First-principles data

B2GP-PLYP-D3(BJ)//ωB97X-D3(BJ) gives dissociative electron capture by gaseous SiHBr2I to give SiBr2I + H⁻ (remark: not checked against measurements) a thermodynamic threshold (T = 0 K) of 3.04 eV.

ωB97M-V//ωB97X-D3(BJ) predicts that the gas-phase dissociative ionization e⁻ + SiBr(NMe2)3 → Si(NMe2)3⁺ + Br + 2 e⁻ (remark: not checked against measurements) has a thermodynamic threshold (T = 0 K) of 9.19 eV.

PBE0-D3(BJ)//ωB97X-D3(BJ) gives the gas-phase dissociative ionization e⁻ + SiCl2(NMe2)2 → SiCl2(NMe2) + NMe2⁺ + 2 e⁻ (remark: not checked against measurements; a ground state's spin is unsure; the ion is taken intact, though it has a lower isomer) a thermodynamic threshold (T = 0 K) of 12.65 eV.

CCSD(T)//ωB97X-D3(BJ) predicts that the TiHF2⁺ + F + 2e⁻ channel in electron ionization of gaseous TiHF3 (remark: not checked against measurements) has a thermodynamic threshold (T = 0 K) of 14.99 eV.

r²SCAN-D4//ωB97X-D3(BJ) gives gas-phase W(CO)(NH3)⁺ production via e⁻ + W(CO)2(NH3) → W(CO)(NH3)⁺ + CO + 2e⁻ (remark: not checked against measurements) a thermodynamic threshold (T = 0 K) of 8.44 eV.

CCSD(T)//ωB97X-D3(BJ) predicts that dissociative electron capture by gaseous MoFCl3 to give MoFCl2 + Cl⁻ (remark: not checked against measurements) has a thermodynamic threshold (T = 0 K) of -0.22 eV.

B2GP-PLYP-D3(BJ)//ωB97X-D3(BJ) gives the gas-phase dissociative ionization e⁻ + Mo(CO)4(PMe3) → Mo(CO)4 + PMe3⁺ + 2 e⁻ (remark: not checked against measurements) a thermodynamic threshold (T = 0 K) of 9.79 eV.

PBE0-D3(BJ)//ωB97X-D3(BJ) predicts that the gas-phase dissociative ionization e⁻ + MoO2Cl2(OMe2) → MoO2Cl2 + Me2O⁺ + 2 e⁻ (remark: not checked against measurements) has a thermodynamic threshold (T = 0 K) of 10.00 eV.

PBE0-D3(BJ)//ωB97X-D3(BJ) gives the gas-phase dissociative electron attachment e⁻ + RuMeCl3 → RuCl3 + CH3⁻ (remark: not checked against measurements; a ground state's spin is unsure) a thermodynamic threshold (T = 0 K) of 2.06 eV.

PBE0-D3(BJ)//ωB97X-D3(BJ) gives the gas-phase DEA pathway of SO(OH) with SO⁻ as the ionic fragment and OH as the neutral fragment (remark: not checked against measurements) a thermodynamic threshold (T = 0 K) of 1.81 eV.

PBE0-D3(BJ)//ωB97X-D3(BJ) predicts that the gas-phase dissociative electron attachment e⁻ + LaCl2(OMe) → LaCl2 + OCH3⁻ (remark: not checked against measurements) has a thermodynamic threshold (T = 0 K) of 3.40 eV.

B2GP-PLYP-D3(BJ)//ωB97X-D3(BJ) predicts that non-resonant production of the fragment ion pair Rh⁺ + OAc⁻ by electron impact on gaseous Rh(OAc) (remark: not checked against measurements; an atom's spin-orbit lowering may be too small) has a thermodynamic threshold (T = 0 K) of 7.78 eV.